DFT-r2SCAN predicts that SrMgO2 (P3121) (remark: without LO-TO splitting) has a highest optical phonon frequency at Γ of 660 cm⁻¹.
WC predicts that NiBaPF (P4/nmm) has a density of states within about 0.2 eV of the Fermi energy of 0.415 states/eV per atom.
GAM predicts that CuScSe₂ (P4̄2₁m) has a CBM effective mass of 0.91 m_0.
HSE06+D3 predicts that β-mercury(II) iodide (at 1 gigapascals) has a longest I–X distance (X = first-shell neighbor) of 2.646 Å and a volume strain εV of -12.08 %.